DFT results

At the r2SCAN+rVV10 level, a surface O atom (bonded to H and 2 Hf, and to Hf of the adsorbate; donating an H bond to O; 0.9 Å below the adsorbate-free surface's top heavy atom) beside the adsorbed product of the step N-H* + HfCl4 → N-HfCl3* + HCl on aminated monoclinic HfO2(001), with 3.8 bridging NH2 and 3.8 bridging OH per nm² (coverage 0.95 per nm²) (remark: the surface is metastable, as it has a lower form; the product may have lower forms) shows a r(O-H) of 0.97 angstrom, a minimum bond distance r_min(O–Hf) of 2.23 angstrom, a longest O–Hf bond of 2.24 angstrom, an interatomic distance of the O-Hf bond (substrate to adsorbate) of 2.35 angstrom and a H···acceptor distance of the hydrogen bond donated to O of 2.07 angstrom.